Formula & Space group & System & Functional & Remark & Energy of formation [eV/atom] \\
\hline
Mg2PI & R3m & - & SevenNet-l3i5 (machine-learned potential) & - & -0.71 \\
ScTlSe$_2$ & #166 & - & PET-OMat-S (machine-learned potential) & - & -1.26 \\
hexagonal GaInO$_3$ & #194 & - & PBE & doubtful: it includes the strain energy of another functional's geometry & -1.67 \\
HfMoN$_2$ & #187 & - & PBE & - & -0.92 \\
cubic lanthanum titanium trioxide & - & - & PBE & - & -3.20 \\
Ba2AsPBr2 & Pc & 4 + 4 superlattice & WC & doubtful: it includes the strain energy of another functional's geometry & -1.14 \\
Sb$_2$STeI$_2$ & #31 & - & PBE+D3(BJ) & - & -0.44 \\
LiScS$_2$ & #187 & - & PBEsol & - & -1.65 \\
KTlTeCl$_6$ & #166 & 2 + 2 superlattice & PBE & doubtful: it includes the strain energy of another functional's geometry & -1.00 \\
HfSi2C3 & P63mc & - & TPSS & - & -0.16 \\
TiMoSiGe & P3m1 & 3 + 3 superlattice & PET-OMAD-S (machine-learned potential) & - & -0.37 \\
PdPtGeSi & #26 & 1 + 1 superlattice & PBE & - & -0.51 \\
Mg$_3$SbAs & #10 & 1 + 1 superlattice & PET-MAD-S 1.6 (machine-learned potential) & - & -0.61 \\
cubic Laves phase HfNi$_2$ & - & - & PBE & - & -0.48 \\
SnPbSTe & #6 & 4 + 4 superlattice & r²SCAN & doubtful: it includes the strain energy of another functional's geometry & -0.42 \\
BiAsSe$_2$Te & - & 2D sheet & PET-OMat-S+D3(BJ) (machine-learned potential) & - & -0.16 \\